Calculated properties

IrV3 (space group Fm-3m, cubic)
functional: HSE06
near-Fermi-level density of states (DOS, window half-width ≈ 0.2 eV): 0.278 states/eV per atom
average v_F: 3.055 10⁵ m/s

HfLa4 (space group R-3m, rhombohedral), at a pressure of 2 GPa
functional: LDA
near-Fermi-level density of states (DOS, window half-width ≈ 0.2 eV): 1.480 states/eV per atom

C2Hf3N (space group I4/mmm, tetragonal)
functional: r²SCAN
near-Fermi-level density of states (DOS, window half-width ≈ 0.2 eV): 0.178 states/eV per atom
Hill shear modulus: 209.2 GPa
Young's modulus (Voigt–Reuss–Hill average): 497.6 GPa
elastic stiffness coefficient c11: 537.4 GPa
elastic stiffness coefficient c12: 145.4 GPa
elastic stiffness coefficient c13: 117.8 GPa

CoGaMg (space group I4mm, tetragonal)
functional: HISS
near-Fermi-level density of states (DOS, window half-width ≈ 0.2 eV): 0.193 states/eV per atom
DOS spin polarization near E_F: -43.52 %
largest local spin magnetic moment μ_spin: 1.779 μ_B

InSc2Se (space group R-3m, rhombohedral)
functional: r²SCAN
near-Fermi-level density of states (DOS, window half-width ≈ 0.2 eV): 0.531 states/eV per atom
average v_F: 4.055 10⁵ m/s
Drude plasma energy ħω_p averaged over directions: 3.645 eV
intraband plasma frequency ω_p (E ∥ ab): 3.753 eV
unscreened plasma frequency along c: 3.420 eV
ρ_0λ averaged over transport directions: 17.29 10⁻¹⁶ Ω m²

BaPtSn3 (space group I4mm, tetragonal)
functional: HISS+SOC
near-Fermi-level density of states (DOS, window half-width ≈ 0.2 eV): 0.260 states/eV per atom

BCo (space group Pnma, orthorhombic), (001) in-plane biaxial strain of -1.6%
functional: WC
near-Fermi-level density of states (DOS, window half-width ≈ 0.2 eV): 0.184 states/eV per atom

SnTi (space group I4/mmm, tetragonal)
functional: HSE06
near-Fermi-level density of states (DOS, window half-width ≈ 0.2 eV): 0.748 states/eV per atom
average v_F: 4.117 10⁵ m/s

CaPd2Al (space group Pmmn)
functional: WC
remark: doubtful
near-Fermi-level density of states (DOS, window half-width ≈ 0.2 eV): 0.363 states/eV per atom

La2PdSi3 (space group Pmm2, orthorhombic), (001) in-plane biaxial strain of +1%
functional: PBEsol
near-Fermi-level density of states (DOS, window half-width ≈ 0.2 eV): 0.428 states/eV per atom
strain energy: 2.134 meV/atom
average in-plane stress (tensile positive): 1.615 GPa

Bi3GaP4 (space group Pm)
functional: HSE06
near-Fermi-level density of states (DOS, window half-width ≈ 0.2 eV): 0.153 states/eV per atom

BaGa (space group Cmcm, orthorhombic)
functional: optB88-vdW
near-Fermi-level density of states (DOS, window half-width ≈ 0.2 eV): 1.281 states/eV per atom
average v_F: 2.659 10⁵ m/s

AgCuZn4 (space group P4/mmm, tetragonal)
functional: r²SCAN
near-Fermi-level density of states (DOS, window half-width ≈ 0.2 eV): 0.322 states/eV per atom

CuPt2Zr (space group I4/mmm, tetragonal)
functional: PBEsol
near-Fermi-level density of states (DOS, window half-width ≈ 0.2 eV): 0.388 states/eV per atom
average v_F: 5.542 10⁵ m/s
Hill shear modulus: 81.84 GPa
Young's modulus (Voigt–Reuss–Hill average): 217.9 GPa
elastic stiffness coefficient c11: 272.6 GPa
elastic stiffness coefficient c12: 187.3 GPa

Pd, ε = +1.6% along [111], all other strain components zero
functional: rSCAN
near-Fermi-level density of states (DOS, window half-width ≈ 0.2 eV): 2.192 states/eV per atom
average v_F: 2.882 10⁵ m/s
Drude plasma energy ħω_p averaged over directions: 7.239 eV
intraband plasma frequency ω_p (E ∥ ab): 7.346 eV
unscreened plasma frequency along c: 7.020 eV
ρ_0λ averaged over transport directions: 4.448 10⁻¹⁶ Ω m²
experiment: unstrained Pd (Fm-3m): plasma energy = 6.5 eV (crystalline, Drude fit), plasma energy = 6.5 eV (crystalline, Drude range up to 0.16 eV, damping 0.16 eV, optical)

AuPd2V (space group P4/mmm, tetragonal), uniaxial strain ε = +1.5% along [100]
functional: HISS+SOC
near-Fermi-level density of states (DOS, window half-width ≈ 0.2 eV): 0.436 states/eV per atom
average v_F: 6.211 10⁵ m/s
strain energy: 1.002 meV/atom
axial stress under uniaxial loading (tensile positive): 1.606 GPa

Pd5Pt (space group P4/mmm, tetragonal)
functional: HSE06
remark: doubtful: it relaxed to a cell whose proportions differ from the given one's by over 8%
near-Fermi-level density of states (DOS, window half-width ≈ 0.2 eV): 1.175 states/eV per atom

Ba2CuO3 (space group Immm, orthorhombic), (001) in-plane biaxial strain of -1.5%
functional: r²SCAN
near-Fermi-level density of states (DOS, window half-width ≈ 0.2 eV): 0.115 states/eV per atom
strain energy: 3.868 meV/atom
average in-plane stress (tensile positive): -2.509 GPa

Co3Al2Ge2 (space group Immm)
functional: r2SCAN+rVV10
near-Fermi-level density of states (DOS, window half-width ≈ 0.2 eV): 0.407 states/eV per atom

MnAlSi (space group I4/mmm)
functional: HSE12s
near-Fermi-level density of states (DOS, window half-width ≈ 0.2 eV): 0.204 states/eV per atom

Al6LuTi (space group P4/mmm, tetragonal)
functional: r²SCAN
near-Fermi-level density of states (DOS, window half-width ≈ 0.2 eV): 0.330 states/eV per atom

AlEr2La (space group P4/mmm, tetragonal), cell parameters taken from LaEr2In
functional: PBEsol
remark: doubtful
near-Fermi-level density of states (DOS, window half-width ≈ 0.2 eV): 3.595 states/eV per atom

K2RuO2F (space group P-3m1)
functional: LDA (VWN)
near-Fermi-level density of states (DOS, window half-width ≈ 0.2 eV): 0.694 states/eV per atom
DOS spin polarization near E_F: -29.08 %
largest local spin magnetic moment μ_spin: 0.372 μ_B

Ge3RuSiW (space group Cm, monoclinic)
functional: HSE06
near-Fermi-level density of states (DOS, window half-width ≈ 0.2 eV): 0.285 states/eV per atom

AlMo2W (space group P42/mmc, tetragonal)
functional: r2SCAN+SOC
near-Fermi-level density of states (DOS, window half-width ≈ 0.2 eV): 0.426 states/eV per atom

alpha-Ti (space group P63/mmc)
functional: LDA
near-Fermi-level density of states (DOS, window half-width ≈ 0.2 eV): 1.138 states/eV per atom
average v_F: 2.523 10⁵ m/s

Co2LaMn (space group R-3m, rhombohedral)
functional: PBEsol
near-Fermi-level density of states (DOS, window half-width ≈ 0.2 eV): 0.995 states/eV per atom
average v_F: 2.233 10⁵ m/s
DOS spin polarization near E_F: -40.74 %
Hill shear modulus: 36.09 GPa
Young's modulus (Voigt–Reuss–Hill average): 96.38 GPa
elastic stiffness coefficient c11: 189.1 GPa

Ru
functional: TPSS
near-Fermi-level density of states (DOS, window half-width ≈ 0.2 eV): 0.804 states/eV per atom
average v_F: 6.511 10⁵ m/s

Mo2V5 (space group I4/mmm, tetragonal), at a pressure of 2.5 GPa
functional: HSE03
near-Fermi-level density of states (DOS, window half-width ≈ 0.2 eV): 1.004 states/eV per atom

SnPb3C2Ge2 (space group Pmm2), +1.6% biaxial strain in the (001) plane
functional: PBEsol
near-Fermi-level density of states (DOS, window half-width ≈ 0.2 eV): 0.286 states/eV per atom
strain energy: 3.293 meV/atom
average in-plane stress (tensile positive): 1.355 GPa

CCdHf2 (space group R-3m, rhombohedral)
functional: r2SCAN+rVV10
near-Fermi-level density of states (DOS, window half-width ≈ 0.2 eV): 0.413 states/eV per atom

full-Heusler Co2FeGe, ε = +2.4% along [110], all other strain components zero
functional: r²SCAN
near-Fermi-level density of states (DOS, window half-width ≈ 0.2 eV): 0.155 states/eV per atom
average v_F: 9.774 10⁵ m/s
DOS spin polarization near E_F: 99.13 %
largest local spin magnetic moment μ_spin: 3.153 μ_B
strain energy: 7.158 meV/atom
axial stress under uniaxial loading (tensile positive): 8.047 GPa